First-principles data

Within r²SCAN, a (10-12)-oriented BiCoO6Te surface [P-31c, no. 163] (spin polarisation off) is found to have a surface formation energy of 0.99 J m⁻². Within r²SCAN, a (001)-oriented CaLuSi2 surface [Pmmn, no. 59] is found to have a surface formation energy of 0.54 J m⁻². a (001)-oriented Au2MgPb4Pt4SnZr4 surface [I-4, no. 82] was studied in r2SCAN+rVV10 (remark: may be polar), where its surface formation energy equals 1.52 J m⁻². a (0001)-oriented KPZn surface [P6_3/mmc, no. 194] was studied in r²SCAN (remark: may be polar), where its surface formation energy equals 0.93 J m⁻². a (100)-oriented Nd7O4Se8V surface [Pbam, no. 55] was studied in r²SCAN, where its surface formation energy equals 0.73 J m⁻². Within r2SCAN+rVV10, a (210)-oriented vacancy-ordered double perovskite Cs2I6Sn surface is found to have a surface formation energy of 0.21 J m⁻². a (10-14)-oriented As4Mg9Te5Zn2 surface [R-3m, no. 166] was studied in r2SCAN+rVV10, where its surface formation energy equals 0.69 J m⁻². a (112)-oriented Ca2O6PbZr surface [P2_1/c, no. 14] was studied in r²SCAN, where its surface formation energy equals 1.21 J m⁻². Within GGA-PBEsol, the (113) surface of TlCO3 [Cmcm] (remark: perhaps lowered by a distortion) is found to have a surface formation energy of 0.05 J m⁻². Within r²SCAN, the (001) surface of Li2CaMo6Se8 [P-1] (remark: may be polar) is found to have a surface formation energy of 0.71 J m⁻². a (11-1)-oriented Al2CaO6Si surface [C2, no. 5] was studied in r²SCAN, where its surface formation energy equals 1.59 J m⁻². Within r2SCAN+rVV10, the (11-4) surface of W3TeSe5 [Cm] is found to have a surface formation energy of 0.92 J m⁻². Within r²SCAN, a (31-1)-oriented FeGa5GdO36Y17 surface [Cm, no. 8] (remark: may be polar) is found to have a surface formation energy of 1.32 J m⁻². a (001)-oriented Br4Li2Sr surface [Imma, no. 74] was studied in r²SCAN, where its surface formation energy equals 0.19 J m⁻². a (010)-oriented AlRh surface [Pnma, no. 62] was studied in r²SCAN, where its surface formation energy equals 1.63 J m⁻². Within r²SCAN, a (20-21)-oriented InLi2Te2 surface [P-3m1, no. 164] is found to have a surface formation energy of 0.22 J m⁻². Within r²SCAN, the (0001) surface of Ti2Mo2GaC3 [P63/mmc] is found to have a surface formation energy of 2.40 J m⁻². Within r²SCAN, a (001)-oriented Li4O6TeZn surface [C2, no. 5] is found to have a surface formation energy of 0.92 J m⁻². Within r2SCAN+U+rVV10, a (001)-oriented CuLiO2 surface [I4_1/amd, no. 141] is found to have a surface formation energy of 0.43 J m⁻². Within r2SCAN+rVV10, a (010)-oriented Cu2Se3Si surface [Cc, no. 9] is found to have a surface formation energy of 0.54 J m⁻². Within r2SCAN+rVV10, a (010)-oriented ordered Ga0.25Al0.75N surface [Cm, no. 8] is found to have a surface formation energy of 2.57 J m⁻². Within r²SCAN, a (112)-oriented Ga2HoPd surface [Cmcm, no. 63] is found to have a surface formation energy of 1.35 J m⁻². a (010)-oriented ordered MgSe0.5S0.5 surface [Pnma, no. 62] was studied in r²SCAN, where its surface formation energy equals 0.57 J m⁻². a (111)-oriented AgCd3O12P3Pd surface [C2/c, no. 15] was studied in r2SCAN+rVV10 (remark: perhaps lowered by a distortion), where its surface formation energy equals 0.83 J m⁻².